Crystal, System, Functional, Remark, Result
an isolated pair of neutral Te and Os atoms, "lowest electronic state found, relative to the separate atoms", scalar-relativistic PBE0, "not checked against measurements; lacks spin-orbit coupling, which matters here", V(r = 2 Å) -0.270 eV; V(r = 2.2 Å) -2.709 eV
"Sr–Ir pair (neutral atoms, isolated)", "lowest electronic state found, relative to the separate atoms", scalar-relativistic ωB97M-V, "not checked against measurements; lacks spin-orbit coupling, which matters here", V(r = 1.8 Å) 2.316 eV; V(r = 2 Å) -0.381 eV; V(r = 2.2 Å) -1.510 eV
an isolated pair of neutral Se and Cs atoms, "lowest electronic state found, relative to the separate atoms", scalar-relativistic LDA, not checked against measurements, V(r = 2.2 Å) -0.513 eV; V(r = 2.4 Å) -2.034 eV; V(r = 2.6 Å) -2.711 eV
"Cl–Ba pair (neutral atoms, isolated)", "lowest electronic state found, relative to the separate atoms", scalar-relativistic CCSD(T), not checked against measurements, V(r = 1.5 Å) 26.59 eV; V(r = 1.6 Å) 17.48 eV; V(r = 1.8 Å) 6.287 eV; V(r = 2 Å) 0.454 eV; V(r = 2.2 Å) -2.500 eV
an isolated pair of neutral Ge and Ir atoms, "lowest electronic state found, relative to the separate atoms", scalar-relativistic CCSD(T), "not checked against measurements; lacks spin-orbit coupling, which matters here", V(r = 1.6 Å) 6.582 eV; V(r = 1.8 Å) -1.133 eV; V(r = 2 Å) -3.861 eV
"Ti–Ba pair (neutral atoms, isolated)", "lowest electronic state found, relative to the separate atoms", scalar-relativistic MP2, not checked against measurements, V(r = 0.9 Å) 266.4 eV; V(r = 1 Å) 176.7 eV; V(r = 1.1 Å) 116.0 eV; V(r = 1.2 Å) 78.22 eV; V(r = 1.3 Å) 52.39 eV; V(r = 1.8 Å) 6.731 eV
"Na–Sr pair (neutral atoms, isolated)", "lowest electronic state found, relative to the separate atoms", scalar-relativistic MP2, not checked against measurements, V(r = 3.5 Å) 0.068 eV
"Al–Sr pair (neutral atoms, isolated)", "lowest electronic state found, relative to the separate atoms", scalar-relativistic r2SCAN, not checked against measurements, V(r = 0.2 Å) 9324.9 eV; V(r = 0.25 Å) 5790.5 eV; V(r = 0.3 Å) 3771.2 eV; V(r = 0.35 Å) 2580.2 eV; V(r = 0.4 Å) 1846.4 eV; V(r = 0.45 Å) 1368.3 eV
an isolated pair of neutral S and Mn atoms, "lowest electronic state found, relative to the separate atoms", scalar-relativistic CCSD(T), not checked against measurements, V(r = 1.1 Å) 39.65 eV; V(r = 1.2 Å) 25.10 eV; V(r = 1.3 Å) 15.51 eV; V(r = 1.4 Å) 8.951 eV; V(r = 1.5 Å) 4.497 eV; V(r = 1.6 Å) 1.483 eV
"K–Os pair (neutral atoms, isolated)", "lowest electronic state found, relative to the separate atoms", scalar-relativistic MP2, "not checked against measurements; lacks spin-orbit coupling, which matters here", V(r = 1.6 Å) 8.667 eV; V(r = 1.8 Å) 3.426 eV; V(r = 2 Å) 1.467 eV; V(r = 2.2 Å) 0.204 eV; V(r = 2.4 Å) -0.532 eV
"V–Os pair (neutral atoms, isolated)", "lowest electronic state found, relative to the separate atoms", scalar-relativistic PBE0, not checked against measurements, V(r = 0.3 Å) 9721.4 eV; V(r = 0.35 Å) 6484.8 eV; V(r = 0.4 Å) 4419.8 eV; V(r = 0.45 Å) 3087.5 eV; V(r = 0.5 Å) 2216.2 eV; V(r = 0.6 Å) 1209.9 eV
"Cr–Rb pair (neutral atoms, isolated)", "lowest electronic state found, relative to the separate atoms", scalar-relativistic r2SCAN, not checked against measurements, V(r = 0.25 Å) 9283.3 eV; V(r = 0.3 Å) 6120.6 eV; V(r = 0.35 Å) 4171.1 eV; V(r = 0.4 Å) 2850.7 eV; V(r = 0.45 Å) 2020.8 eV; V(r = 0.5 Å) 1483.3 eV
"F–As pair (neutral atoms, isolated)", "lowest electronic state found, relative to the separate atoms", scalar-relativistic LDA, not checked against measurements, V(r = 0.45 Å) 811.5 eV; V(r = 0.5 Å) 594.6 eV; V(r = 0.6 Å) 339.1 eV; V(r = 0.7 Å) 203.7 eV; V(r = 0.8 Å) 119.1 eV; V(r = 0.9 Å) 66.80 eV
"H–Na pair (neutral atoms, isolated)", "lowest electronic state found, relative to the separate atoms", scalar-relativistic ωB97M-V, not checked against measurements, V(r = 0.6 Å) 20.69 eV; V(r = 0.7 Å) 13.96 eV; V(r = 0.8 Å) 9.531 eV; V(r = 0.9 Å) 6.286 eV; V(r = 1 Å) 3.830 eV; V(r = 1.1 Å) 1.986 eV
"Ga–Ag pair (neutral atoms, isolated)", "lowest electronic state found, relative to the separate atoms", scalar-relativistic LDA, not checked against measurements, V(r = 0.7 Å) 661.3 eV; V(r = 0.8 Å) 404.4 eV; V(r = 0.9 Å) 254.1 eV; V(r = 1 Å) 161.0 eV; V(r = 1.1 Å) 100.7 eV; V(r = 1.2 Å) 62.33 eV
an isolated pair of neutral S and Ba atoms, "lowest electronic state found, relative to the separate atoms", scalar-relativistic MP2, not checked against measurements, V(r = 0.4 Å) 2893.7 eV; V(r = 0.45 Å) 2106.2 eV; V(r = 0.5 Å) 1580.9 eV; V(r = 0.6 Å) 927.2 eV; V(r = 0.7 Å) 561.0 eV; V(r = 0.8 Å) 362.6 eV
"C–Ni pair (neutral atoms, isolated)", "lowest electronic state found, relative to the separate atoms", scalar-relativistic ωB97M-V, not checked against measurements, V(r = 0.35 Å) 946.1 eV; V(r = 0.4 Å) 677.1 eV; V(r = 0.45 Å) 489.4 eV; V(r = 0.5 Å) 352.8 eV; V(r = 0.6 Å) 180.3 eV; V(r = 0.7 Å) 94.36 eV
an isolated pair of neutral Ne and Bi atoms, "lowest electronic state found, relative to the separate atoms", scalar-relativistic ωB97M-V, "not checked against measurements; lacks spin-orbit coupling, which matters here", V(r = 0.9 Å) 173.8 eV; V(r = 1 Å) 111.9 eV; V(r = 1.1 Å) 71.52 eV; V(r = 1.2 Å) 45.98 eV; V(r = 1.3 Å) 29.89 eV; V(r = 1.4 Å) 19.72 eV
"Mg–Sb pair (neutral atoms, isolated)", "lowest electronic state found, relative to the separate atoms", scalar-relativistic PBE0, not checked against measurements, V(r = 0.2 Å) 10858.6 eV; V(r = 0.25 Å) 6689.8 eV; V(r = 0.3 Å) 4443.6 eV; V(r = 0.35 Å) 3100.5 eV; V(r = 0.45 Å) 1584.3 eV; V(r = 0.5 Å) 1167.7 eV
an isolated pair of neutral Cs and Pb atoms, "lowest electronic state found, relative to the separate atoms", scalar-relativistic CCSD(T), not checked against measurements, V(r = 1 Å) 399.1 eV; V(r = 1.1 Å) 260.5 eV
"P–Kr pair (neutral atoms, isolated)", "lowest electronic state found, relative to the separate atoms", scalar-relativistic CCSD(T), not checked against measurements, V(r = 1.1 Å) 78.43 eV; V(r = 1.2 Å) 53.07 eV; V(r = 1.3 Å) 35.77 eV; V(r = 1.4 Å) 24.16 eV; V(r = 1.5 Å) 16.45 eV; V(r = 1.6 Å) 11.35 eV
an isolated pair of neutral Nb and Ta atoms, "lowest electronic state found, relative to the separate atoms", scalar-relativistic LDA, "not checked against measurements; lacks spin-orbit coupling, which matters here", V(r = 1.1 Å) 122.9 eV; V(r = 1.2 Å) 72.18 eV; V(r = 1.3 Å) 40.90 eV; V(r = 1.4 Å) 21.49 eV; V(r = 1.5 Å) 9.593 eV; V(r = 1.6 Å) 2.566 eV
an isolated pair of neutral C and Ti atoms, "lowest electronic state found, relative to the separate atoms", scalar-relativistic PBE0, not checked against measurements, V(r = 0.1 Å) 9692.3 eV; V(r = 0.125 Å) 6802.9 eV; V(r = 0.15 Å) 5014.7 eV; V(r = 0.2 Å) 2952.0 eV; V(r = 0.25 Å) 1849.7 eV; V(r = 0.3 Å) 1219.1 eV
an isolated pair of neutral Ni and Ag atoms, "lowest electronic state found, relative to the separate atoms", scalar-relativistic PBE0, not checked against measurements, V(r = 1.3 Å) 34.97 eV; V(r = 1.4 Å) 21.84 eV; V(r = 1.5 Å) 13.31 eV; V(r = 1.6 Å) 7.793 eV; V(r = 1.8 Å) 1.932 eV; V(r = 2 Å) -0.502 eV